Crystal & Space group & Case & Theory & Remark & Electron effective mass m* [m₀] \\
\hline
Be$_{4}$ZnTe$_{5}$ & I$\bar{4}$m2 & - & mBEEF & doubtful & 0.38 \\
GeSi$_{7}$ & Cm & -0.8% (010) biaxial strain & r²SCAN & - & 0.26 \\
Ba3As2S8 & P-3m1 & - & PBEsol & - & 0.34 \\
MgS & P63mc & - & PBEsol & - & 0.25 \\
double perovskite Cs$_{2}$NaYbCl$_{6}$ & - & -1.2% (001) biaxial strain & HSE06 & - & 0.76 \\
bismuth tungsten oxide & Aea2 & -1.5% (001) biaxial strain & GAM & doubtful & 1.42 \\
In$_{3}$Ga$_{2}$AlP$_{6}$ & Pm & at p = 1.5 GPa & GLLB-SC & - & 0.16 \\
Bi2SSe2 & C2/m & at 0.5 GPa & rev-vdW-DF2 & - & 0.17 \\